Calculated properties

| crystal | case | theory | Hirshfeld charge on Ir [e] | Hirshfeld charge on the EtCp ligand [e] | Hirshfeld charge on the CO ligand [e] | Hirshfeld atomic spin population of iridium | Hirshfeld spin population on the ethylcyclopentadienyl ligand | Hirshfeld spin population of the CO ligand |
|---|---|---|---|---|---|---|---|---|
| gaseous Ir(EtCp)(CO)⁺ | doublet, cation of: carbonyl(ethylcyclopentadienyl)iridium | ωB97X-D3(BJ) | 0.33 | 0.54 | 0.13 | 0.61 | 0.28 | 0.12 |